ScAuIn₂ (I4/mmm, no. 139) by r²SCAN => stiffness matrix element C11 128 GPa, stiffness matrix element C12 46.9 GPa, stiffness matrix element C13 66.9 GPa, stiffness matrix element C33 119 GPa, stiffness matrix element C44 43.8 GPa, stiffness matrix element C66 17.6 GPa
Y2Mg2Cu (Ibam) by r²SCAN => interband ε2 at 3 eV 9.0, interband ε2 at 5 eV 3.9
NaCaUBr₆ (P3̄1c, no. 163) by r2SCAN+U => electron effective mass for density of states calculations 3.3 m₀, conduction-band effective DOS at 300 K 1.5e+20 cm^-3, energy difference from the first conduction band to the next with the same spin 0.00 eV, separation between Ec↑ and Ec↓ 0.43 eV, DOS effective mass m*_DOS (holes) 34 m₀, effective density of states in the valence band at 300 K 5.1e+21 cm^-3
Pd₄AuAl (Cmmm, no. 65) by r²SCAN => bare conduction-electron plasma energy Ep 5.27 eV, minimum unscreened plasma energy over polarizations 4.52 eV, plasmonic FOM (−Re ε/Im ε) at 633 nm 0.46, solar-weighted absorptance of an optically thick sample 35 %, VLT (10 nm film) 27 %, hyperbolic bandwidth 0.00 eV